First-principles data

At the r²SCAN+rVV10 level, RbBaVS4 (space group P21/m) shows an elastic constant C11 of 34.2 GPa, an elastic constant C12 of 7.9 GPa, an elastic constant C13 of 14.2 GPa, an elastic constant C22 of 49.9 GPa, an elastic constant C23 of 11.6 GPa and an elastic constant C33 of 35.7 GPa.
At the DFT-HSE06 level, RbMnMo2O8 (space group C2/m) shows a calculated E_g (direct) of 3.36 eV.
According to DFT-HSE06, Ba2NF (space group R3m) has a calculated E_g (direct) of 2.48 eV and a calculated band gap in the presence of spin-orbit coupling of 2.39 eV.
According to DFT-r2SCAN, WNi4Pd3 (space group I4/mmm) has a density of states at the Fermi energy including spin-orbit interaction of 0.67 per eV per atom.
According to DFT-r2SCAN, Mg14GaSb (space group Amm2) has an interband contribution to ε_2 at 0.5 eV of 187, an interband contribution to ε_2 at 0.75 eV of 121, an interband contribution to ε_2 at 1 eV of 83, an interband contribution to ε_2 at 1.25 eV of 54, an interband contribution to ε_2 at 1.5 eV of 31 and an interband contribution to ε_2 at 2 eV of 15.
According to DFT-r2SCAN, Sc2Hf3Si4 (space group P21/c) has a ΔE_f of -0.84 eV/atom.
According to DFT-r2SCAN, Ba3Sr12Mg (space group P4/mmm) has a μ_0M_s of 0.006 T and an electron spin polarisation at ε_F of 11 %.
At the DFT-r2SCAN level, Ag2MgAsS4 (space group I-4) shows an average volume per atom of 23.2 Å³/atom.
According to r²SCAN+U shifted to the HSE06 gap, MgMnGe2O6 (space group C2/c) has a direct absorption onset at α = 1 μm⁻¹ of 4.15 eV, a calculated E_onset − E_g of 1.10 eV, a direct absorption onset at α = 10 μm⁻¹ of 5.28 eV, an absorption coefficient at 589 nm from direct transitions of 0.00 per μm and a limiting efficiency of a 0.5-micrometre-thick solar cell based on the direct absorption spectrum of 0.5 %.
At the r²SCAN+rVV10 level, C18H13BrS (space group P-1) shows a minimum carbon–hydrogen bond distance d_min of 1.08 Å, a shortest C–C distance of 1.37 Å, a minimum carbon–sulfur bond distance d_min of 1.77 Å and a minimum carbon–bromine bond distance d_min of 1.91 Å.
According to DFT-r2SCAN, Mg2HfPd3 (space group Cmmm) has a Hf 5d orbital occupancy per atom of 3.0, a DOS-weighted average of E − E_F over occupied Hf 5d states of -3.11 eV, a Pd 4d orbital occupancy per atom of 9.4 and a DOS-weighted average of E − E_F over occupied Pd 4d states of -3.66 eV.
According to DFT-r2SCAN, LaOs2Al2B (space group P4/mmm) has a bulk resistivity times mean free path along the axis where the product is largest of 27.2 ×10⁻¹⁶ Ω m².